Mn3Ni2 intermetallic (No. 123) was studied in r²SCAN+rVV10 (remark: doubtful: it includes the strain energy of another functional's geometry), where its ΔHf equals -0.21 eV/atom.
the hafnium nickel gallium antimonide Hf2Ni2GaSb (No. 122) was studied in SevenNet-l3i5 (machine-learned potential), where its ΔHf equals -0.65 eV/atom.
Within HSE06, ordered Sn0.6Si0.2Ge0.2 (No. 74) is found to have a ΔHf of 0.12 eV/atom.
the lutetium copper oxide Lu3CuO6 (No. 2) was studied in HSE06, where its ΔHf equals -2.88 eV/atom.
Within PET-OMat-S (machine-learned potential), MgSbSe2I (No. 12) is found to have a ΔHf of -0.73 eV/atom.
Within MACE-MPA-0 (machine-learned potential), Zr2Sn (Pnma) is found to have a ΔHf of -0.45 eV/atom.
VP2S6 (No. 146) was studied in LDA (remark: doubtful: it includes the strain energy of another functional's geometry), where its ΔHf equals -0.47 eV/atom.
IrSn2 (Fm-3m) was studied in r²SCAN+SOC, where its ΔHf equals -0.28 eV/atom.